Calculated properties

ZnSiSe3 (Cm) by DD-r2SCANH with spin-orbit coupling -> calculated Eg 1.68 eV
KAsS2 (Cc) by DD-r2SCANH with spin-orbit coupling -> Eg^dir − Eg (DD-r2SCANH) 0.00 eV
SmNiH4 (Cmcm) by r2SCAN -> volumetric mass density 6.87 g/cm^3, energy above the convex hull of competing phases -23 meV/atom, D(EF) 0.15 per eV per atom
ZnGaAlSiN4 (Pc) by r2SCAN+rVV10 -> shear modulus of elasticity 124 GPa, modulus of elasticity in tension 311 GPa
NaCl-type silver(I) iodide by optB86b-vdW -> volumetric mass density 6.96 g/cm^3, energy above the convex hull of competing phases 23 meV/atom; vs experimental value: AgI (iodyrite, hexagonal, P63mc): density = 5.69 g/cm³ (specific gravity)
Sr3Ni26 (Cmmm) by a learned potential, on a structure that the potential relaxed and DFT didn't -> volume of the MLFF-optimized structure without DFT optimization 15.34 Å3/atom, E_f (MLIP energy and geometry, not DFT-relaxed) 0.064 eV per atom, ΔE_MLIP vs. competing phases (MLIP-relaxed, not DFT-relaxed) 77 meV/atom
Ti4TaN3 (Cmcm) by r2SCAN -> shear modulus of elasticity 84 GPa, modulus of elasticity in tension 224 GPa
Sm3Pd4As4 (Immm) by phonons alone in r2SCAN, at 300 K -> electron mean free path λ at room temperature (r2SCAN) 4.3 nm
Y2W3O12 (C2/c), temperature: 300 by Boltzmann equation in r2SCAN -> mode-averaged phonon linewidth normalized by frequency at room temperature with the r2SCAN meta-GGA 2.9 %, relative coherence contribution to the lattice thermal conductivity at room temperature (BTE, r2SCAN) 26.59 %
Ti2V2O9 (C2/c) by r2SCAN+U -> volumetric mass density 4.21 g/cm^3, energy above the convex hull of competing phases 43 meV/atom
monazite-type yttrium orthophosphate by an optimally tuned hybrid (PBE-based, with a spin-orbit correction) -> calculated energy difference ΔEg between the smallest direct and fundamental band gaps using the optimally tuned (OT) hybrid 0.01 eV
Tm2Re3Os (P6_3/mmc) by r2SCAN -> volumetric mass density 16.80 g/cm^3, energy above the convex hull of competing phases -9 meV/atom, D(EF) 0.90 per eV per atom